HISS gives a Si dangling bond (backed by three Si) with As in place of the Si near the interface of SiO2 on Si0.75Ge0.25(001) strained to Si (in the Si<sub>0.75</sub>Ge<sub>0.25</sub>, 0.8 Å away from interface 2) (remark: one site in one model; not checked against measurements) a passivation reaction energy (negative if exothermic) exchanging atoms with grey As and Si (Fermi level at mid-gap of Si0.75Ge0.25) of -1.43 eV.
r²SCAN predicts that a Si dangling bond (backed by one Ge, one O and one Si) with As in place of the Si near the interface of HfO2/SiO2 on Si0.75Ge0.25(001) strained to Si (depth 0.6 Å in Si<sub>0.75</sub>Ge<sub>0.25</sub> from interface 1, upper Si<sub>0.75</sub>Ge<sub>0.25</sub>(001)/SiO<sub>2</sub> interface) (remark: one site in one model; not checked against measurements) has a passivation reaction energy (negative if exothermic) exchanging atoms with grey As and Si (Fermi level at mid-gap of Si0.75Ge0.25) of 0.03 eV.